First-principles data

crystal; space group; case; functional; result
hexagonal NbSi2; P6222; interstitial Mn atom; r²SCAN; "Mn Bader charge -1.02 e; local magnetic moment on Mn 0.84 Bohr magnetons; defect relaxation volume 14.6 Å^3; closest Mn-Si contact 2.14 Å; closest Mn-Nb contact 2.67 Å"
PtAl2; Fm-3m; Mn migration by the vacancy mechanism, on Al's site, paired with a vacancy of Al; r²SCAN; "net atomic charge of Mn from Bader analysis, lowest-energy state 0.87 e; μ(Mn) in the lowest-energy state 4.04 Bohr magnetons; defect relaxation volume in the ground state -4.3 Å^3; d_min(Mn-Pt) in the lowest-energy configuration 2.58 Å; d_min(Mn-Al) in the lowest-energy configuration 2.93 Å"
cubic Ni3Si; Pm-3m; vacancy-mediated migration of Mn, on Ni's site, paired with a vacancy of Ni; r²SCAN; "net atomic charge of Mn from Bader analysis, lowest-energy state 0.67 e; μ(Mn) in the lowest-energy state 3.36 Bohr magnetons; defect relaxation volume in the ground state 0.4 Å^3; d_min(Mn-Ni) in the lowest-energy configuration 2.40 Å; d_min(Mn-Si) in the lowest-energy configuration 2.51 Å"
HfB2; P6/mmm; Mn migration by the interstitial mechanism; r²SCAN; "q_Bader(Mn) at the transition state -0.18 e; magnetic moment of Mn at the transition state 0.72 Bohr magnetons; relaxation volume at the saddle point 18.5 Å^3; d_min(Mn-B) at the TS 1.91 Å; d_min(Mn-Hf) at the TS 1.98 Å"